{"formula": "filled skutterudite CeOs4P12", "xc": "r2SCANh", "theoretical Eg^dir [eV]": 0.57, "observed": "optical gap = 0.3 eV (filled skutterudite, optical)"}
{"formula": "Pr2Te4O11", "sg": "C2/c", "xc": "GGA-PBEsol", "formation energy from the elements [eV atom⁻¹]": -1.86}